Al3InP4 (P-4m2), tin dopant on an aluminum site (Sn_Al) (site 1 of 2), 1 in 12 | r2SCAN (remark: doubtful) | energy of substitution: 2.29 eV
trititanium aluminide (P63/mmc), gold dopant on a titanium site (Au_Ti), 1 in 18 | MACE-MPA-0+D3(BJ) (machine-learned potential) | energy of substitution: -0.33 eV
AlSrGeH (P3m1), mercury dopant on an aluminum site (Hg_Al), 1 in 18 | LDA (remark: doubtful: it includes the strain energy of another functional's geometry) | energy of substitution: 1.01 eV
Rh3BaB2 (P6/mmm), gold dopant on a rhodium site (Au_Rh), 1 in 18 | HSE06 | energy of substitution: 2.22 eV
CuRh6Mg5 (C2/m), palladium dopant on a rhodium site (Pd_Rh) (next to 2 Cu, 6 Mg and 6 Rh), 1 in 12 | LDA (remark: doubtful: it includes the strain energy of another functional's geometry) | energy of substitution: -0.76 eV
Hg5Cd2Te7 (I-4m2), indium dopant on a mercury site (In_Hg) (site 1 of 3), 1 in 10 | HSE06 (remark: doubtful) | energy of substitution: 0.28 eV
Ni4Ir3 (I4/mmm), rhodium dopant on an iridium site (Rh_Ir) (next to 8 Ir and 4 Ni), 1 in 15 | r2SCAN+rVV10 | energy of substitution: -0.03 eV
SrSc2Te4 (P21/m), Ba substituting for Sr, 1 in 4 | PET-MAD-S 1.6 (machine-learned potential) | energy of substitution: -0.27 eV